Computed values

chromium disulfide, two-dimensional structure by GGA-PBE → mean distance to the nearest neighbour 2.292 Å, height between the outermost atoms 2.943 Å, lattice constant a 3.043 Å, mean distance from the Cr site to its 6 nearest neighbours 2.292 Å